{"compound": "3C-silicon carbide", "system": "interstitial H atom next to a Si-site vacancy, 3C polytype, charge 0, spin 3/2, about C3v symmetry, nucleus: C with 4 Si at 1.88 to 1.89 Å, 2.91 Å from the atom with the most spin, mean of 6 alike", "method": "HSE06", "remark": "a state with opposed spins is lower; not HSE06's ground state", "¹³C isotropic hyperfine parameter a_iso [MHz]": 6.03, "¹³C anisotropic hyperfine parameter b (A∥ = a + 2b) [MHz]": 1.56, "∫(ρ↑ − ρ↓) dV over the atom's Voronoi cell [electrons]": 0.041, "s-projected spin magnetization within the atom's PAW sphere [electrons]": 0.003, "p-projected spin magnetization within the atom's PAW sphere [electrons]": 0.023}